Co1 Na6 Se4 (P63mc, No. 186) / AM05 / highest spin magnetic moment among all atomic sites 2.258 Bohr magnetons